Computed values

Within HSE06, a Si vacancy near the interface of nitrided SiO2 on Si0.75Ge0.25(110) strained to Si (8.5 Å into the Si0.75Ge0.25 from interface 1, at a site bonded to 3 Ge + 1 Si) (remark: one site in one model; one charge is only metastable; this method missed its lab check) is found to have a Franck–Condon (vertical) charge transition level, +1 → 0, above the Si₀.₇₅Ge₀.₂₅ valence band edge of 0.16 eV, an ionic relaxation energy in charge state 0 after a vertical transition from charge state +1 of 0.29 eV, a Franck–Condon (vertical) charge transition level, 0 → +1, above the Si₀.₇₅Ge₀.₂₅ valence band edge of -0.38 eV, an ionic relaxation energy in charge state +1 after a vertical transition from charge state 0 of 0.25 eV and a ΔQ between the relaxed geometries of charge states +1 and 0 of 9.3 amu^½ Å. Within HSE06, interstitial H near the interface of HfO2/SiO2 on Si0.75Ge0.25(001) strained to Si (3.7 Å into the Si0.75Ge0.25 from interface 1, the upper (001) face of Si0.75Ge0.25 against SiO2, bonded to 2 Si at charge +1, bonded to 1 Si at charge -1) (remark: one site in one model; this method missed its lab check) is found to have a Franck–Condon (vertical) charge transition level, +1 → 0, above the Si₀.₇₅Ge₀.₂₅ valence band edge of 0.65 eV, an ionic relaxation energy in charge state 0 after a vertical transition from charge state +1 of 0.12 eV, a Franck–Condon (vertical) charge transition level, 0 → +1, above the Si₀.₇₅Ge₀.₂₅ valence band edge of 0.41 eV, an ionic relaxation energy in charge state +1 after a vertical transition from charge state 0 of 0.12 eV and a ΔQ between the relaxed geometries of charge states +1 and 0 of 1.6 amu^½ Å.